PoO(TeO3) (Pca21) was studied in r2SCAN with spin-orbit coupling, where its r2SCAN overall share of conduction-band-edge spins along a single axis equals 99 % and its r2SCAN VBM valley splitting equals 57 meV.